The band of the antisymmetric deformation of CH3 bonded to C (2 modes per cell) at the reacting site after the step O-SiMe3* + ZnEt2 → O-ZnEt* + SiMe3Et (earlier: SiMe3(NMe2) binds at O-H and loses NMe2 as HNMe2) on hydroxylated α-cristobalite SiO2(101) (single silanols, 4.9 OH/nm²) (simulation cell of 1.6 nm²) was studied in DFT (PBEsol) (remark: not checked against measurements; the product may have lower forms), where its infrared intensity per cell for polarization perpendicular to the surface equals 3.0 km/mol.